Calculations on Hf substituting for B (HfB) in BN (F-43m) (+1 charge state, 1 × 10²⁰ defects per cm³, at 300 K within the relaxation time approximation, excluding scattering by free carriers) with r2SCAN + T-matrix and Boltzmann transport (remark: this method missed its lab check on dopants that give free carriers; the defect's scattering is probably a little low) yield a phonon frequency at 50% thermal conductivity accumulation of 13 THz and a phonon mean free path (MFP) at which cumulative κ reaches 50% of the total of 67 nm. Calculations on an O atom (neighbours In at 2.10 Å (which has 6 O), In at 2.12 Å (5 O), In at 2.14 Å (6 O)) in amorphous multicomponent oxide with In, Ga and Zn cations in a mole ratio of 3:1:1 (defect-free quenched configuration #3) with LAK ΔSCF on r2SCAN geometries (remark: not checked against measurements; a learned potential made the glass) yield an O 1s BE shift vs. mean O BE of the defect-free film of -0.34 eV. With r2SCAN meta-GGA, we obtain for a Ga atom (neighbours O at 1.92, 1.95, 1.98, 2.07, 2.09 and 2.22 Å; nearest metal Zn at 2.97 Å) in a-InGaZnO4 (defect-free quenched configuration #6) (remark: not checked against measurements; a learned potential made the glass) a Ga 1s binding energy shift without final-state effects, relative to the Ga average in the defect-free film of 0.15 eV. With ωB97M-V/SMD//B3LYP-D4 with no outer waters, we obtain for the aqueous conversion of [Mn(C2H3N3)(H2O)5]²⁺ (octahedral, sextet, ligand bound by 1 ring N, protonated at ring N) to [Mn(C2H3N3)(H2O)4]²⁺ (trigonal bipyramidal, sextet, ligand bound by 1 ring N, protonated at ring N) (balanced by liquid water; ligand, in any protonation state: 1,2,4-triazole) (remark: not checked against measurements) a standard Gibbs free energy change at 25 °C of 17.1 kJ mol⁻¹. With transition-state theory on optB88-vdW//r2SCAN+rVV10, we obtain for bis(cyclopentadienyl)dihydridomolybdenum adsorbed on a full inhibitor layer of bis(dimethylamino)dimethylsilane (bound by SiMe2(NMe2)2 → SiC4H12N* + C2H6N*; 1.1 per nm²), less one molecule per cell, on clean TiN(100) (at a gas pressure of 10 Pa, in a 1.78 nm² simulation cell) (remark: not checked against measurements; with estimated vibrations) a log10 of the equilibrium fractional coverage by the intact molecule at 250 °C, ignoring reactions of 0.0. Calculations on a Ga atom (bonded to 4 O; 2.64 Å from the defect) at an O vacancy (charge +2; the missing O was bonded to 1 Ga and 2 Zn; nearest metals Zn at 1.9 Å, Zn at 2.1 Å, Ga at 2.6 Å, Ga at 3.1 Å and Zn at 3.2 Å) in amorphous multicomponent oxide with In, Ga and Zn cations in a mole ratio of 1:1:2 with r2SCAN meta-GGA (remark: such values missed their lab check; a learned potential made the glass) yield a ⁷¹Ga NMR quadrupolar coupling parameter C_Q of 19.6 MHz and a ηQ of 0.49. With RPBE//rev-vdW-DF2, we obtain for H atom transfer from adsorbed SiHCl2 to the Si-terminated (112) surface of tetragonal WSi2, leaving SiCl2* an Ea from the adsorbed reactant of 0.63 eV. With RPBE//rev-vdW-DF2, we obtain for the elementary step C2H6* → C2H5* + H* on Si-terminated MoSi2(10-11) (hexagonal phase) (remark: not checked against measurements) a reaction energy relative to isolated adsorbed species, without coadsorbate interactions of -0.04 eV. Calculations on the gas-phase reaction Al(N(CH3)2)2Br → Al(N(CH3)2)Br + N(CH3)2 with a collision-limit estimate on ωB97M-V//PBE0-D3(BJ) with Lindemann falloff (remark: not checked against measurements) yield a log10 of the upper limit to the rate constant in s⁻¹ at 300 °C in 100 Pa of N2 of -15.1. With r2SCAN meta-GGA, we obtain for the intrinsic SF on (111) in random-alloy ZB CdTe0.667Se0.333 (segregation-free) (remark: this method missed its lab check) a SFE of 6.3 mJ/m². With DFT-LDA, we obtain for BaTiO3 in its perovskite form (coherent epitaxial (001) film on SrRuO3 substrate, space group P4mm, axes apc ≤ bpc) (remark: the same calculation in PBEsol on the r2SCAN+rVV10 structure missed its lab check) an a-axis high-frequency permittivity ε∞ of 6.44, an electronic dielectric constant ε∞ along b of 6.44 and a high-frequency dielectric constant along c of 5.62. With r2SCAN+rVV10, we obtain for pseudomorphic Ni on Pd(100) (2 monolayers) (remark: the slab's magnetism may be an artefact) a Φ of 4.67 eV, a shortest interfacial bond length to substrate Pd of 2.59 Å, a net Bader charge per atom of the first layer of 0.14 e, a magnitude of the Hirshfeld spin moment per top-layer atom of 0.90 μB and a d-band center of the top layer relative to the Fermi level of -1.60 eV. Calculations on dissociation of adsorbed Rh(C2H4) into Rh* and C2H4* on Rh(111) with harmonic transition-state theory on RPBE//rev-vdW-DF2 yield a log10(kf/s⁻¹) at 200 °C of 3.4, a log10(kf/s⁻¹) at 300 °C of 4.9, a log10(kf/s⁻¹) at 400 °C of 6.0 and a base-10 logarithm of the per-site reverse rate constant in s⁻¹ at 300 °C and unit coverages of 10.4. With RPBE//rev-vdW-DF2, we obtain for the elementary step CO2* → CO* + O* on C-covered Ir(111) with 3.9 preadsorbed C atoms per nm² (surface cell area 1.03 nm²) (remark: the search may have missed a lower arrangement of the layer; the reactant is unbound in this method, so this means little) an Ea from the adsorbed reactant of 1.48 eV. Calculations on an O atom (of a hydroxyl; neighbours In at 2.14 Å (which has 6 O), In at 2.17 Å (6 O), In at 2.20 Å (5 O); H at 1.044 Å; 1.04 Å from the defect) at interstitial H (charge +1; as a hydroxyl; nearest metals In at 2.5 Å, In at 2.6 Å, In at 2.7 Å, In at 2.7 Å and In at 2.7 Å) in a-In2O3 with r2SCAN with a full core hole (remark: such values missed their lab check; a learned potential made the glass) yield an O K-edge NEXAFS onset shift referenced to the same atom without the defect of 1.42 eV and an O K-edge NEXAFS centroid shift referenced to the same atom without the defect of 1.81 eV. With scalar-relativistic CCSD(T), we obtain for a two-atom system of uncharged Lu and Ir in free space (collision: head-on, energy: CM frame, electronic state: lowest found) (remark: not checked against measurements; lacks spin-orbit coupling, which matters here; less sure, as one determinant describes the pair poorly) a distance of closest approach at 10 eV of 1.572 Å, a distance of closest approach at 30 eV of 1.412 Å and a distance of closest approach at 100 eV of 1.191 Å. With ωB97M-V//r2SCAN+rVV10, we obtain for CF2 adsorbed on α-cristobalite SiO2(101) with 2.4 OSiMe3 and 2.4 OH per nm² (coverage 0.61 per nm², intact) (remark: not checked against measurements; one of several forms of this termination; at best metastable, as a reacted form is lower in r2SCAN+rVV10) an electronic adsorption energy ΔE_ads, exothermic negative of -0.38 eV. With ωB97X-D3(BJ), we obtain for the formation of IrH2Cl(CO)3 from IrCl(CO)3 and H2 by gas-phase oxidative addition an entropy of activation at 298 K with respect to the free reactants (singlet channel, 1 bar standard state) of -119.8 J/(mol K) and a ΔZPE‡ (singlet, relative to separated reactants) of 10.6 kJ mol⁻¹. With r2SCAN+rVV10//rev-vdW-DF2, we obtain for SiF2I2* → SiFI2* + F* on Ni/Si-terminated NiSi(111) (remark: not checked against measurements) a reaction energy relative to isolated adsorbed species, without coadsorbate interactions of -1.57 eV. Calculations on HfBr4 on the Si(100)-(2×1):H surface, one H on every dimer atom (molecular adsorbate, areal density 0.85 nm⁻²) with RPBE-D3//r2SCAN+rVV10 (remark: not checked against measurements) yield an electronic adsorption energy ΔE_ads, exothermic negative of -0.48 eV. Calculations on H migration by the interstitial mechanism in monoclinic ZrO2 (P21/c) (path: the lowest for long-range travel within one plane, charge +1) with DFT (PBEsol) (remark: a rival form or path lies close; not checked against measurements) yield a migration volume ΔVm = ∂Em/∂P of 1.5 Å³, a dE_m/dε for in-plane biaxial strain, (001) plane (ε > 0 in tension) of -6 meV/% and a strain derivative of the migration barrier for uniaxial stress along [100] (tensile strain positive) of 3 meV/%. With HSE06 at r2SCAN's lattice, we obtain for Si on N's site in β-Si3N4 (P63/m) (charge -1, C1 but nearly Cs symmetry) a mean Si–Si distance (defect Si to 3 neighbours) of 2.156 Å. Calculations on As on Mg's site in MgO (Fm-3m) (charge +1) with r2SCAN + T-matrix (remark: not checked against measurements; the defect's scattering is probably a little low; a weak resonance can come from the cell's size) yield a phonon frequency at the scattering resonance of 4.3 THz. With HSE06 hybrid DFT, we obtain for Al substituting for Ge (AlGe) in Ge4Se3S (P-1) (ordered alloy, Wyckoff position 2i with 1 S and 2 Se neighbors at an average distance of 2.53 Å) a nearest-neighbor Al-S distance (charge state +1) of 2.27 Å, an off-centre displacement of the Al atom at charge +1 of 0.73 Å, a nearest-neighbor Al-S distance (charge state 0) of 2.33 Å, an off-centre displacement of the Al atom at charge 0 of 0.23 Å, a nearest-neighbor Al-S distance (charge state -1) of 2.38 Å and an off-centre displacement of the Al atom at charge -1 of 0.11 Å. Calculations on one adsorbed C atom on an Pd(111) substrate with transition-state theory on r2SCAN+rVV10 with PBEsol's prefactor (remark: this method missed its lab check on barriers; the slab's magnetism may be an artefact) yield a site-to-site jump frequency per path along the easiest direction at 25 °C of 240 s⁻¹, a site-to-site jump frequency per path along the easiest direction at 100 °C of 34000 s⁻¹, a site-to-site jump frequency per path along the easiest direction at 250 °C of 1e+07 s⁻¹ and a site-to-site jump frequency per path along the easiest direction at 400 °C of 2.3e+08 s⁻¹. With ωB97X-D3(BJ), we obtain for the product complex of the gas-phase ligand exchange Nb((CH3)3CN)(N(CH3)2)3 + SiH2Cl2 → Nb((CH3)3CN)(N(CH3)2)2Cl + SiH2ClN(CH3)2 (S = 0) a length of the Nb–N bond that is cleaved in the reaction of 2.33 Å, a bond order (Mayer) of the Nb–N bond broken on going from reactants to products of 0.39, a length of the Si–Cl bond that is cleaved in the reaction of 4.79 Å, a bond order (Mayer) of the Si–Cl bond broken on going from reactants to products of 0.00, a separation of the niobium and chlorine atoms between which the reaction forms a bond of 2.39 Å and a MBO of the Nb–Cl bond that forms in the reaction of 0.94. Calculations on dissociative ionization of gaseous BH(CO) into B(CO) + H⁺ + 2 e⁻ by electron impact with ωB97M-V//ωB97X-D3(BJ) (remark: not checked against measurements) yield a thermochemical reaction threshold ΔE(0 K) of 17.98 eV. With ωB97M-V//r2SCAN+rVV10, we obtain for the ligand transfer F* + AlCl3 → Cl* + AlFCl2, which hands Cl to a top Al atom (originally bonded to 5 F) on (01-12) surface of α-AlF3 at its pentacoordinate site (1.92 nm² surface cell) (remark: r2SCAN+rVV10 missed its lab check on barriers; no saddle was found; the ligand ends on another atom) an intrinsic activation energy (relative to the adsorbed reactant) of 2.88 eV. With rev-vdW-DF2, we obtain for HCN/IrSi(011), Si-terminated, axes b < a < c (remark: this method missed its lab check) an adsorbate binding energy (negative = attractive) of -1.29 eV and a ΔE_form with CH4, NH3 and H2 gases as the energy reference of 1.92 eV. Calculations on the surface reaction BHOCH(CH2N(CH3)2)(CH3)(ads) → dmap(ads) + BH(ads) on Cu(111) (dmap: 1-dimethylamino-2-propoxide) with harmonic transition-state theory on r2SCAN+rVV10//rev-vdW-DF2 (remark: the same calculation in rev-vdW-DF2 missed its lab check on barriers) yield a log10(kf/s⁻¹) at 200 °C of -2.4, a log10(kf/s⁻¹) at 300 °C of 0.3, a log10(kf/s⁻¹) at 400 °C of 2.2 and a base-10 logarithm of the per-site reverse rate constant in s⁻¹ at 300 °C and unit coverages of 8.1. Calculations on the reaction Si-CH3 + NH3 → Si-NH2 + CH4 of one molecule with one Si-CH3 bond in Si27C18O45H54 supercell representing low-k OSG (SiCOH) with 2 terminal methyls per 3 Si (at one 1.83 Å bond picked for a low product, with the attacked Si bonded to 3 O and 1 C, and the leaving C to 3 H and 1 Si at angles of 110°, 111° and 113° to the bond, in the product) with r2SCAN+rVV10 (remark: the glass is a bond-switching model) yield a Si(attacked)–N(molecule) distance of 1.68 Å. With HSE06 hybrid DFT, we obtain for an O vacancy with added 2 H near the interface of amorphous SiO2 on amorphous InGaZnO4 (5.6 Å into the amorphous SiO2 from interface 1) (remark: one site in one model; the passivant doesn't stay bonded at the defect) an integrated spin density in charge state +4 of 0.00 μB.